First-principles data

When cubic Cu₃Tb₃Sb₄ [I4̄3d] is calculated with r²SCAN (remark: 4f levels left out), the hull distance is 0.0 meV per atom, the ρ is 8.77 g cm⁻³ and the SOC-corrected formation energy is -0.851 eV atom⁻¹.